1. Cd6SSe4Te in C2, (100) surface, 12.9 Å film: r²SCAN ionization potential (IP) 5.92 eV